Calculated properties

Calculations on hexagonal Zr5Sb3S (P63/mcm, hexagonal) (calculated at 600 K) with r2SCAN yield a median heat-carrier MFP of 6.9 nm, a median group speed of heat-conducting phonon modes of 2.2 km/s and a thermal-conductivity-weighted median phonon lifetime of 3.3 ps.
Calculations on rhombohedral cobalt manganese oxide (CoMn3O8) (R-3m, rhombohedral) (calculated at 600 K) with r²SCAN+U+rVV10 yield a median heat-carrier MFP of 36 nm, a median group speed of heat-conducting phonon modes of 5.1 km/s and a thermal-conductivity-weighted median phonon lifetime of 6.5 ps.
With r2SCAN, we obtain for trigonal Ho2O2S (P-3m1, trigonal) (calculated at 300 K) a median heat-carrier MFP of 59 nm, a median group speed of heat-conducting phonon modes of 2.6 km/s and a thermal-conductivity-weighted median phonon lifetime of 23 ps.
With r2SCAN, we obtain for kesterite-type Cu2ZnGeS4 (calculated at 600 K) a median heat-carrier MFP of 68 nm, a median group speed of heat-conducting phonon modes of 2.8 km/s and a thermal-conductivity-weighted median phonon lifetime of 22 ps.
With r2SCAN, we obtain for AgZn2AlO4 (I-42m) (at 300 K) a median heat-carrier MFP of 13 nm, a median group speed of heat-conducting phonon modes of 2.0 km/s and a thermal-conductivity-weighted median phonon lifetime of 7.4 ps.
With r²SCAN+U, we obtain for tetragonal cesium manganese palladium fluoride (Cs4Mn2PdF12) (I41/amd, tetragonal) (calculated at 300 K) a median heat-carrier MFP of 9.8 nm, a median group speed of heat-conducting phonon modes of 1.6 km/s and a thermal-conductivity-weighted median phonon lifetime of 5.1 ps.
With r2SCAN, we obtain for CaAg2P4O12 (P4/nbm) (at 300 K) a median heat-carrier MFP of 4.1 nm, a median group speed of heat-conducting phonon modes of 1.9 km/s and a thermal-conductivity-weighted median phonon lifetime of 2.4 ps.
Calculations on InGaS3 (Cmc21) (at 600 K) with r²SCAN+rVV10 yield a median heat-carrier MFP of 51 nm, a median group speed of heat-conducting phonon modes of 2.4 km/s and a thermal-conductivity-weighted median phonon lifetime of 18 ps.
Calculations on orthorhombic ordered TiGe0.5Si1.5 (Pmmn, orthorhombic) (calculated at 300 K) with r2SCAN yield a median heat-carrier MFP of 26 nm, a median group speed of heat-conducting phonon modes of 3.3 km/s and a thermal-conductivity-weighted median phonon lifetime of 8.3 ps.
With r²SCAN+U, we obtain for K2MnU3O11 (R-3c) (at 600 K) a median heat-carrier MFP of 5.4 nm, a median group speed of heat-conducting phonon modes of 2.4 km/s and a thermal-conductivity-weighted median phonon lifetime of 2.4 ps.
Calculations on GaS (R-3m) (at 600 K) with r²SCAN+rVV10 yield a median heat-carrier MFP of 44 nm, a median group speed of heat-conducting phonon modes of 2.5 km/s and a thermal-conductivity-weighted median phonon lifetime of 14 ps.
Calculations on Cs2Se3 (Cmc21) (at 300 K) with r²SCAN+rVV10 yield a median heat-carrier MFP of 12 nm, a median group speed of heat-conducting phonon modes of 1.2 km/s and a thermal-conductivity-weighted median phonon lifetime of 9.4 ps.
With r²SCAN+rVV10, we obtain for monoclinic ordered SnSe0.5S1.5 (Cm, monoclinic) (calculated at 600 K) a median heat-carrier MFP of 25 nm, a median group speed of heat-conducting phonon modes of 2.8 km/s and a thermal-conductivity-weighted median phonon lifetime of 8.9 ps.
Calculations on monoclinic barium zinc ruthenium oxide (Ba6ZnRu2O12) (C2/m, monoclinic) (calculated at 300 K) with r2SCAN yield a median heat-carrier MFP of 47 nm, a median group speed of heat-conducting phonon modes of 2.5 km/s and a thermal-conductivity-weighted median phonon lifetime of 13 ps.
With r2SCAN, we obtain for tetragonal AgInSiS4 (I-4, tetragonal) (calculated at 600 K) a median heat-carrier MFP of 26 nm, a median group speed of heat-conducting phonon modes of 1.8 km/s and a thermal-conductivity-weighted median phonon lifetime of 11 ps.
With r2SCAN, we obtain for monoclinic Cu2BS3 (Cc, monoclinic) (calculated at 600 K) a median heat-carrier MFP of 58 nm, a median group speed of heat-conducting phonon modes of 3.1 km/s and a thermal-conductivity-weighted median phonon lifetime of 16 ps.